DFT results

[r²SCAN] a-InGaZnO₄ (low density, 5.24 g/cc), O atom (bonded to 1 In and 2 Ga; 3.11 Å from the defect) (the higher in coupling of 2 such) at an O vacancy (charge 0; the missing O was bonded to 2 In and 1 Ga; nearest metals In at 2.4 Å, In at 2.5 Å, Ga at 3.1 Å, Ga at 3.4 Å and In at 3.5 Å) (remark: such values missed their lab check; a learned potential made the glass): ¹⁷O quadrupolar coupling constant C_Q = 5.53 MHz, quadrupolar asymmetry parameter ηQ = 0.37
[RPBE-D3(0) on r²SCAN+rVV10 geometries] Cl₂/SiO₂ (single molecule on a pristine free-standing hexagonal bilayer) (remark: r2SCAN+rVV10 missed its lab check on the few such cases measured; partly strain, at r2SCAN+rVV10's lattice constant): ETS − E_sheet − E_gas for permeation = 1.95 eV, through-plane migration barrier (physisorbed state → TS) = 2.18 eV, energy barrier from the in-pore well to the highest point of the permeation path = 0.61 eV